AM05 gives Sr₂AlNbO₆ (space group Fm3̄m) ((001)-plane biaxial strain: +3%, cell clamped out of plane) an electron effective mass of 0.94 m0.

r2SCAN meta-GGA predicts that Ca₃MgZn₂N₂P₂ (space group Pm) has an electron effective mass of 0.75 m0.

r2SCAN meta-GGA gives Ta₃NbO₁₀ (space group Cm) (+1.6% equibiaxial strain in (001)) (remark: doubtful) an electron effective mass of 0.47 m0.

optB88-vdW predicts that C₂₈H₁₀F₈S₄ (space group P2₁/c) (remark: doubtful: the result may owe much to the strain of another method's geometry) has an electron effective mass of 4.48 m0.

PBEsol+D3 predicts that SrMgLa₂O₅ (space group Immm) (remark: doubtful) has an electron effective mass of 1.04 m0.

HSE06+D3 gives C₃S₈ (space group P1̄) an electron effective mass of 1.90 m0.

DFT (PBEsol) predicts that hexagonal SrNiO₃ (space group P6₃/mmc) (uniaxial ε_[11̄00] = +3%, ε⊥ = 0) (remark: doubtful) has an electron effective mass of 1.33 m0.

DFT-LDA predicts that Li₂MgZrSeS₃ (space group Pm) has an electron effective mass of 0.36 m0.